Simulation summary

With r²SCAN+rVV10, we obtain for a 2-atom Mo cluster on bare monoclinic HfO2(-111) (lowest flat-lying form) a shortest Mo-Mo distance within the cluster of 2.01 Å, a shortest distance to a surface O atom of 2.14 Å, a net Bader charge on the cluster of 0.37 e, a net Hirshfeld spin moment on the cluster of 0.0 μB and an adhesion energy against the free cluster frozen in this shape (positive if bound) of 2.76 eV.

Calculations on the reaction butanal → butanal* (bound by its C and its O) on amorphous Al2O3 with 7.2 OH per nm² (1.11 nm² cell) with r²SCAN+rVV10 (remark: not checked against measurements; one patch of a glass that a learned potential made; the product is barely a minimum; the slab has a lower form) yield a reaction energy (from the separated reactants to the adsorbed products) of -0.65 eV.

With DFT-r2SCAN, we obtain for Zn at the Ga position paired with Be at the Ga position in beta-Ga2O3 [C2/m, no. 12] (C1-symmetry pair on gallium sites with coordination numbers 4 and 6, Q = -1 e) a mean distance from Be to 2 O neighbours (for the defect's Be) of 1.627 Å and a net spin moment of 1 μB.

With rev-vdW-DF2, we obtain for HCl adsorbed on Si-terminated tetragonal MoSi2(112) precovered with 9.7 F per nm² (1.24 nm² cell) (remark: this method missed its lab check on clean surfaces; the surface itself rearranges; may include a further rebuilding of the surface) an adsorption energy (negative if bound) of -0.30 eV and a change in adsorption energy from the clean surface (positive if weaker) of -0.03 eV.

Calculations on TaNCl2* on the N-terminated ε-TaN(10-11) surface with RPBE//rev-vdW-DF2 (remark: the same calculation in rev-vdW-DF2 missed its lab check; some starts fell apart, so it may be short-lived) yield a formation energy (against Ta(s), HCl(g), NH3(g) and H2(g)) of -4.34 eV.

Calculations on an O atom (of a hydroxyl; neighbours Zn at 2.09 Å (which has 4 O), In at 2.32 Å (5 O); H at 0.975 Å; 0.98 Å from the defect) at an O vacancy holding two H (charge +2; as one H on metal and a hydroxyl; the missing O was bonded to 3 In and 1 Zn; nearest metals Zn at 1.9 Å, In at 2.0 Å, In at 2.3 Å, In at 2.9 Å and Zn at 3.7 Å) in a-In–Ga–Zn–O with cation ratio In:Ga:Zn = 1:1:2 with LAK ΔSCF on r²SCAN geometries (remark: a learned potential made the glass; without the cell's charged background, about 0.2 eV higher per unit of positive charge) yield a core-level O 1s binding-energy shift (relative to its element's mean in the defect-free film) of 1.49 eV.

Calculations on gaseous OsO4 (name: osmium tetroxide) with r²SCAN-D4//ωB97X-D3(BJ) (remark: not checked against measurements; the double hybrid and the other functionals disagree) yield an adiabatic ionization energy of 12.31 eV.

Calculations on the reaction O-H* + O-Hf(OMe)3* → (O)2Hf(OMe)2* + MeOH (later ligand exchange; following O-H* + Hf(OMe)4 → O-Hf(OMe)3* + MeOH; the grafted Hf is bonded to one O and two OH of the surface) on amorphous SiO2 with a surface OH concentration of 4.1 per nm² (A = 1.45 nm² per surface cell) with r²SCAN+rVV10 (remark: one patch of a glass that a learned potential made) yield a zero-point correction to the activation barrier of -0.10 eV and a zero-point correction to the reaction energy (to the separated products) of -0.02 eV.